crystal & symmetry & case & theory & remark & result \\
\hline
Y3Si & Pnma & neutral Y vacancy (14-fold site), 32-atom cell & HSE06 & - & density of states within about 0.4 eV of the Fermi level 0.898 states/eV per atom \\
Zr$_2$PtGa$_2$ & P4/mbm, No. 127 & - & optB88-vdW & - & density of states within about 0.4 eV of the Fermi level 0.440 states/eV per atom \\
Co$_4$Al$_{13}$ & Pnnm, No. 58 & - & SOGGA11 & - & density of states within about 0.4 eV of the Fermi level 0.309 states/eV per atom \\
Y$_6$PtIn$_2$ & P-62m, No. 189 & $\mathrm{Pb_{In}}$ center, 1 in every 6 substituted & mBEEF & - & density of states within about 0.4 eV of the Fermi level 1.247 states/eV per atom \\
Sc$_4$Ga$_3$Ge & Pmm2, No. 25 & neutral $\mathrm{Ge_{Sc}}$ center (next to 6 Ga and 1 Ge), supercell of 32 atoms & PBEsol & - & density of states within about 0.4 eV of the Fermi level 0.703 states/eV per atom \\
MgCoCuO$_4$ & Imma, No. 74 & neutral $\mathrm{V_{Co}}$ center, supercell of 28 atoms & PBEsol & - & density of states within about 0.4 eV of the Fermi level 0.604 states/eV per atom; spin polarisation near the Fermi level -14.92 %; net spin moment of the cell 6.966 μB; largest spin moment on one atom 0.834 μB \\
Ti3GaC & Cmmm & neutral Ti-on-Ga antisite, 30-atom cell & AM05 & - & density of states within about 0.4 eV of the Fermi level 0.721 states/eV per atom \\
La2Y2Al3Ga & P-4m2 & - & MGGAC & - & density of states within about 0.4 eV of the Fermi level 0.339 states/eV per atom \\
V$_4$AlB$_5$ & Amm2, No. 38 & - & LDA & - & density of states within about 0.4 eV of the Fermi level 0.459 states/eV per atom \\
WMo$_5$N$_3$ & P3m1, No. 156 & - & r²SCAN+SOC & - & density of states within about 0.4 eV of the Fermi level 0.551 states/eV per atom \\
Hf$_2$MnCo$_3$ & R-3m, No. 166 & - & HSE06 & - & density of states within about 0.4 eV of the Fermi level 0.403 states/eV per atom; spin polarisation near the Fermi level -0.93 %; largest spin moment on one atom 3.448 μB \\
SrGe$_3$ & I4/mmm, No. 139 & - & HISS & - & density of states within about 0.4 eV of the Fermi level 0.303 states/eV per atom \\
Cs2NaNbOF5 & I4mm & - & r2SCAN & - & density of states within about 0.4 eV of the Fermi level 0.281 states/eV per atom \\
TaPt$_2$S$_3$Se$_3$ & P3m1, No. 156 & neutral $\mathrm{V_{Ta}}$ center, supercell of 36 atoms & r²SCAN+D3(BJ) & - & density of states within about 0.4 eV of the Fermi level 0.244 states/eV per atom \\
Ba$_5$Sr$_5$Mg$_2$ & C2/m, No. 12 & neutral $\mathrm{V_{Sr}}$ center (12-fold site), supercell of 36 atoms & mBEEF & - & density of states within about 0.4 eV of the Fermi level 1.315 states/eV per atom \\
In$_2$AsSb & P4/nmm, No. 129 & - & HSE06 & - & density of states within about 0.4 eV of the Fermi level 0.319 states/eV per atom \\
ZrAuGa2 & P4/mmm & Cd substituting for Ga, 1 in 16 & r2SCAN & - & density of states within about 0.4 eV of the Fermi level 0.373 states/eV per atom \\
ZrWMo$_2$S$_8$ & P3m1, No. 156 & $\mathrm{Bi_{Mo}}$ center (site 2 of 2), 1 in every 8 substituted & rVV10 & - & density of states within about 0.4 eV of the Fermi level 0.234 states/eV per atom \\
Mn$_3$Co$_4$Pt & P-4m2, No. 115 & - & N12 & doubtful & density of states within about 0.4 eV of the Fermi level 1.325 states/eV per atom; spin polarisation near the Fermi level -26.69 %; largest spin moment on one atom 2.736 μB \\
Nb$_3$Ru$_4$Ga & R-3m, No. 166 & $\mathrm{Pd_{Ru}}$ center (next to 3 Ga, 5 Nb and 6 Ru), 25% Pd doping & r2SCAN & - & density of states within about 0.4 eV of the Fermi level 0.737 states/eV per atom \\
TaZn$_3$ & P6$_3$/mmc, No. 194 & - & HSE06 & - & density of states within about 0.4 eV of the Fermi level 0.255 states/eV per atom \\
YPdAuIn & F-43m, No. 216 & neutral $\mathrm{Y_{In}}$ center, supercell of 32 atoms & PBEsol & - & density of states within about 0.4 eV of the Fermi level 0.475 states/eV per atom \\
V$_2$SnPtS$_7$Te & Cm, No. 8 & - & LDA & - & density of states within about 0.4 eV of the Fermi level 0.578 states/eV per atom; spin polarisation near the Fermi level 25.21 %; largest spin moment on one atom 0.844 μB \\
Ge$_2$C & I4$_1$/amd, No. 141 & neutral $\mathrm{Ge_{i}}$ center, supercell of 30 atoms & r²SCAN+rVV10 & - & density of states within about 0.4 eV of the Fermi level 0.131 states/eV per atom \\